ZnSF2 (R3) by hybrid DFT (HSE06) => theoretical bandgap energy 3.90 eV